Simulation summary

Crystal & Space group & Method & Result \\
\hline
URb$_{2}$Se$_{2}$S$_{2}$ & Immm & r2SCAN+rVV10 & main component V$_{zz}$ of the EFG tensor at S 1.46 ×10²¹ V/m²; sulfur electric field gradient (EFG) asymmetry parameter 0.89; unsigned quadrupole coupling constant (QCC) of S 2.44 MHz; highest nuclear quadrupole resonance frequency of sulfur 1.37 MHz \\
TiMn$_{3}$Ca$_{2}$Sr$_{2}$O$_{12}$ & Pm & r2SCAN+U & main component V$_{zz}$ of the EFG tensor at Ti -2.97 ×10²¹ V/m²; titanium electric field gradient (EFG) asymmetry parameter 0.23; unsigned quadrupole coupling constant (QCC) of Ti 17.7 MHz; highest nuclear quadrupole resonance frequency of titanium 3.78 MHz \\
Ga$_{3}$PdRu$_{2}$Sc$_{3}$ & P$\bar{6}$2m & DFT-r2SCAN & main component V$_{zz}$ of the EFG tensor at Sc 2.11 ×10²¹ V/m²; scandium electric field gradient (EFG) asymmetry parameter 0.29; unsigned quadrupole coupling constant (QCC) of Sc 11.2 MHz; highest nuclear quadrupole resonance frequency of scandium 2.38 MHz; main component V$_{zz}$ of the EFG tensor at Ru 5.80 ×10²¹ V/m²; ruthenium electric field gradient (EFG) asymmetry parameter 0.00 \\
Sr3RhAmO6 & R-3c & DFT-r2SCAN & main component V$_{zz}$ of the EFG tensor at Sr -4.77 ×10²¹ V/m²; strontium electric field gradient (EFG) asymmetry parameter 0.87; unsigned quadrupole coupling constant (QCC) of Sr 35.2 MHz; highest nuclear quadrupole resonance frequency of strontium 5.49 MHz; main component V$_{zz}$ of the EFG tensor at Rh 5.24 ×10²¹ V/m²; rhodium electric field gradient (EFG) asymmetry parameter 0.00 \\
InPdPt$_{2}$ & P4/mmm & DFT-r2SCAN & main component V$_{zz}$ of the EFG tensor at Pd -4.26 ×10²¹ V/m²; palladium electric field gradient (EFG) asymmetry parameter 0.00; unsigned quadrupole coupling constant (QCC) of Pd 68.0 MHz; highest nuclear quadrupole resonance frequency of palladium 20.4 MHz; main component V$_{zz}$ of the EFG tensor at In -1.47 ×10²¹ V/m²; indium electric field gradient (EFG) asymmetry parameter 0.00 \\
Ru2NiBaO8 & C2/m, no. 12 & r2SCAN+U & main component V$_{zz}$ of the EFG tensor at Ba -18.9 ×10²¹ V/m²; barium electric field gradient (EFG) asymmetry parameter 0.04; unsigned quadrupole coupling constant (QCC) of Ba 108 MHz; highest nuclear quadrupole resonance frequency of barium 54.1 MHz; main component V$_{zz}$ of the EFG tensor at Ni -2.25 ×10²¹ V/m²; nickel electric field gradient (EFG) asymmetry parameter 0.01 \\
YAg$_{2}$KF$_{6}$ & R3 & DFT-r2SCAN & main component V$_{zz}$ of the EFG tensor at K 1.14 ×10²¹ V/m²; potassium electric field gradient (EFG) asymmetry parameter 0.00; unsigned quadrupole coupling constant (QCC) of K 1.67 MHz; highest nuclear quadrupole resonance frequency of potassium 0.833 MHz; main component V$_{zz}$ of the EFG tensor at Y 2.37 ×10²¹ V/m²; yttrium electric field gradient (EFG) asymmetry parameter 0.00 \\
Cu2ZnSiSeS3 & Cm & DFT-r2SCAN & main component V$_{zz}$ of the EFG tensor at Cu -1.94 ×10²¹ V/m²; copper electric field gradient (EFG) asymmetry parameter 0.98; unsigned quadrupole coupling constant (QCC) of Cu 10.3 MHz; highest nuclear quadrupole resonance frequency of copper 5.93 MHz; main component V$_{zz}$ of the EFG tensor at Zn 3.11 ×10²¹ V/m²; zinc electric field gradient (EFG) asymmetry parameter 0.06 \\
Pd$_{3}$HfSc & C2/m & DFT-r2SCAN & main component V$_{zz}$ of the EFG tensor at Sc 1.30 ×10²¹ V/m²; scandium electric field gradient (EFG) asymmetry parameter 0.11; unsigned quadrupole coupling constant (QCC) of Sc 6.90 MHz; highest nuclear quadrupole resonance frequency of scandium 1.48 MHz; main component V$_{zz}$ of the EFG tensor at Hf 5.92 ×10²¹ V/m²; hafnium electric field gradient (EFG) asymmetry parameter 0.01 \\
Sc$_{2}$H & Pna2$_{1}$ & DFT-r2SCAN & main component V$_{zz}$ of the EFG tensor at H -0.19 ×10²¹ V/m²; hydrogen electric field gradient (EFG) asymmetry parameter 0.13; unsigned quadrupole coupling constant (QCC) of H 0.013 MHz; highest nuclear quadrupole resonance frequency of hydrogen 0.010 MHz \\
TaS$_{2}$Br & Cmcm & r2SCAN+rVV10 & main component V$_{zz}$ of the EFG tensor at Ta -21.5 ×10²¹ V/m²; tantalum electric field gradient (EFG) asymmetry parameter 0.91; unsigned quadrupole coupling constant (QCC) of Ta 1649 MHz; highest nuclear quadrupole resonance frequency of tantalum 322 MHz; main component V$_{zz}$ of the EFG tensor at S -3.14 ×10²¹ V/m²; sulfur electric field gradient (EFG) asymmetry parameter 0.66 \\
KHgI3 & Pna21 & r2SCAN+rVV10 & main component V$_{zz}$ of the EFG tensor at K -0.48 ×10²¹ V/m²; potassium electric field gradient (EFG) asymmetry parameter 0.33; unsigned quadrupole coupling constant (QCC) of K 0.693 MHz; highest nuclear quadrupole resonance frequency of potassium 0.353 MHz \\
V$_{3}$Sc$_{2}$O$_{8}$ & P$\bar{1}$ & r2SCAN+U & main component V$_{zz}$ of the EFG tensor at Sc -3.43 ×10²¹ V/m²; scandium electric field gradient (EFG) asymmetry parameter 0.26; unsigned quadrupole coupling constant (QCC) of Sc 18.2 MHz; highest nuclear quadrupole resonance frequency of scandium 3.88 MHz \\
C$_{10}$H$_{8}$N$_{2}$S$_{2}$ & C222$_{1}$ & r2SCAN+rVV10 & main component V$_{zz}$ of the EFG tensor at N -9.52 ×10²¹ V/m²; nitrogen electric field gradient (EFG) asymmetry parameter 0.28; unsigned quadrupole coupling constant (QCC) of N 4.70 MHz; highest nuclear quadrupole resonance frequency of nitrogen 3.86 MHz; main component V$_{zz}$ of the EFG tensor at S -25.4 ×10²¹ V/m²; sulfur electric field gradient (EFG) asymmetry parameter 0.79 \\
RhCr$_{2}$B$_{2}$ & Immm & DFT-r2SCAN & main component V$_{zz}$ of the EFG tensor at Cr -0.45 ×10²¹ V/m²; chromium electric field gradient (EFG) asymmetry parameter 0.23; unsigned quadrupole coupling constant (QCC) of Cr 1.62 MHz; highest nuclear quadrupole resonance frequency of chromium 0.815 MHz; main component V$_{zz}$ of the EFG tensor at Rh 11.1 ×10²¹ V/m²; rhodium electric field gradient (EFG) asymmetry parameter 0.59 \\
CdNi$_{4}$Li & F$\bar{4}$3m & DFT-r2SCAN & main component V$_{zz}$ of the EFG tensor at Li 0.00 ×10²¹ V/m²; main component V$_{zz}$ of the EFG tensor at Ni 0.14 ×10²¹ V/m²; nickel electric field gradient (EFG) asymmetry parameter 0.00; unsigned quadrupole coupling constant (QCC) of Ni 0.558 MHz; highest nuclear quadrupole resonance frequency of nickel 0.279 MHz; main component V$_{zz}$ of the EFG tensor at Cd 0.00 ×10²¹ V/m² \\
Al$_{12}$PdSc$_{3}$ & P4/mmm & DFT-r2SCAN & main component V$_{zz}$ of the EFG tensor at Pd 2.37 ×10²¹ V/m²; palladium electric field gradient (EFG) asymmetry parameter 0.00; unsigned quadrupole coupling constant (QCC) of Pd 37.9 MHz; highest nuclear quadrupole resonance frequency of palladium 11.4 MHz \\
LaNiC & P42/mmc & DFT-r2SCAN & main component V$_{zz}$ of the EFG tensor at La -15.0 ×10²¹ V/m²; lanthanum electric field gradient (EFG) asymmetry parameter 0.00; unsigned quadrupole coupling constant (QCC) of La 74.7 MHz; highest nuclear quadrupole resonance frequency of lanthanum 16.0 MHz; main component V$_{zz}$ of the EFG tensor at Ni -4.89 ×10²¹ V/m²; nickel electric field gradient (EFG) asymmetry parameter 0.41 \\
InCdLiO$_{3}$ & P2$_{1}$/m & DFT-r2SCAN & main component V$_{zz}$ of the EFG tensor at In 3.39 ×10²¹ V/m²; indium electric field gradient (EFG) asymmetry parameter 0.91; unsigned quadrupole coupling constant (QCC) of In 63.2 MHz; highest nuclear quadrupole resonance frequency of indium 9.80 MHz \\
Ag$_{2}$MgLa & Amm2 & DFT-r2SCAN & main component V$_{zz}$ of the EFG tensor at Mg 0.55 ×10²¹ V/m²; magnesium electric field gradient (EFG) asymmetry parameter 0.58; unsigned quadrupole coupling constant (QCC) of Mg 2.65 MHz; highest nuclear quadrupole resonance frequency of magnesium 0.752 MHz; main component V$_{zz}$ of the EFG tensor at La -1.97 ×10²¹ V/m²; lanthanum electric field gradient (EFG) asymmetry parameter 0.51 \\
Tl4VSe4 & I-42m & r2SCAN+rVV10 & main component V$_{zz}$ of the EFG tensor at V -1.95 ×10²¹ V/m²; vanadium electric field gradient (EFG) asymmetry parameter 0.00; unsigned quadrupole coupling constant (QCC) of V 2.45 MHz; highest nuclear quadrupole resonance frequency of vanadium 0.524 MHz; main component V$_{zz}$ of the EFG tensor at Se -6.32 ×10²¹ V/m²; selenium electric field gradient (EFG) asymmetry parameter 0.34 \\
NbBaS$_{4}$ & C2/c & r2SCAN+rVV10 & main component V$_{zz}$ of the EFG tensor at Ba 6.46 ×10²¹ V/m²; barium electric field gradient (EFG) asymmetry parameter 0.60; unsigned quadrupole coupling constant (QCC) of Ba 36.9 MHz; highest nuclear quadrupole resonance frequency of barium 19.5 MHz; main component V$_{zz}$ of the EFG tensor at Nb 13.0 ×10²¹ V/m²; niobium electric field gradient (EFG) asymmetry parameter 0.56 \\
Pd$_{4}$Ca$_{2}$GeAs$_{3}$ & P$\bar{4}$m2 & DFT-r2SCAN & main component V$_{zz}$ of the EFG tensor at Ca 0.69 ×10²¹ V/m²; calcium electric field gradient (EFG) asymmetry parameter 0.78; unsigned quadrupole coupling constant (QCC) of Ca 0.681 MHz; highest nuclear quadrupole resonance frequency of calcium 0.136 MHz; main component V$_{zz}$ of the EFG tensor at Ge -10.4 ×10²¹ V/m²; germanium electric field gradient (EFG) asymmetry parameter 0.00 \\
Al$_{8}$SiO$_{14}$ & Pmc2$_{1}$ & DFT-r2SCAN & main component V$_{zz}$ of the EFG tensor at Si -2.62 ×10²¹ V/m²; silicon electric field gradient (EFG) asymmetry parameter 0.64 \\